Simulation summary

r²SCAN gives L12 ScGa3 in #221 a bulk modulus B_0 of 83 GPa. r²SCAN+rVV10 predicts that Hf5Sn2 in Cmcm has a bulk modulus B_0 of 115 GPa. r²SCAN+rVV10 predicts that KZnAs in #187 has a bulk modulus B_0 of 38 GPa. r²SCAN gives K4Hf5O12 in #164 a bulk modulus B_0 of 147 GPa. r²SCAN predicts that Ca3Ni4As4 in #71 has a bulk modulus B_0 of 91 GPa. PBEsol predicts that Zr4TaC4 in #87 has a bulk modulus B_0 of 209 GPa. r²SCAN+U predicts that potassium chromite in #194 has a bulk modulus B_0 of 128 GPa. r²SCAN+rVV10 predicts that Ag3TiTe4 in #65 has a bulk modulus B_0 of 65 GPa. r²SCAN+U gives RbCrV2O7 in #14 a bulk modulus B_0 of 39 GPa. r²SCAN predicts that ScNi2In2 in #164 has a bulk modulus B_0 of 108 GPa. r²SCAN predicts that Zr2SnO6 in #162 has a bulk modulus B_0 of 201 GPa. PBEsol predicts that Sr3In in #176 has a bulk modulus B_0 of 16 GPa. r²SCAN gives Sr2NiSi3 in P-62m a bulk modulus B_0 of 58 GPa. r²SCAN gives Ta2MoB2 in #127 a bulk modulus B_0 of 294 GPa. r²SCAN gives SrLaAl3O7 in #35 a bulk modulus B_0 of 119 GPa. r²SCAN gives CaTi2N3 in Immm a bulk modulus B_0 of 180 GPa. r²SCAN predicts that CaTe2O5 in P21/c has a bulk modulus B_0 of 32 GPa. r²SCAN+rVV10 gives TiSn3O8 in #71 a bulk modulus B_0 of 219 GPa. r²SCAN gives Ba5V3O13 in #176 a bulk modulus B_0 of 64 GPa. r²SCAN gives TiSnO4 in #113 a bulk modulus B_0 of 219 GPa. r²SCAN gives ZnGaAsS in #160 a bulk modulus B_0 of 74 GPa. r²SCAN+rVV10 predicts that Nb3N2 in #167 has a bulk modulus B_0 of 293 GPa. r²SCAN gives hexagonal Pd2As a bulk modulus B_0 of 153 GPa. r²SCAN predicts that ordered Hf0.5Zr0.5TiP in #26 has a bulk modulus B_0 of 162 GPa.